Calculated properties

Task: estimate the PBEsol result for tetragonal Ti₄CuAl₅ [P4/mmm, No. 123].
Answer: energy of formation -0.38 eV per atom

Task: estimate the HSE06 result for monoclinic NaLi₃H₄Se₄ [P2, No. 3].
Answer: energy of formation -0.71 eV per atom

Q: What does r2SCAN give for Ce2HfN2S2 [I4/mmm] (remark: doubtful: it includes the strain energy of another functional's geometry)?
A: The energy of formation is -2.10 eV per atom.

Task: estimate the PBEsol result for cubic RhFe₇ [Fm-3m, No. 225] (remark: doubtful: the run may have ended in a false, metastable or unconverged electronic or spin state).
Answer: energy of formation 0.08 eV per atom